Computed values

- atomic nitrogen adsorbed on the silicon-terminated (021) surface of ZrSi2, axes c < a < b, the most weakly bound atom of an adsorbed layer of 4.9 N atoms/nm² (3 per cell), with the others left on the surface, most stable site: rev-vdW-DF2 vertical position of N above the clean surface's outermost atoms 0.33 Å, nearest N–Si separation 1.77 Å, nearest N–Zr separation 2.26 Å, shortest distance from this nitrogen atom to another nitrogen atom of the layer 2.65 Å, Bader charge on N -2.03 e